PbHg2SeS2 (P1) / HSE06+D3 / calculated band-gap energy 1.88 eV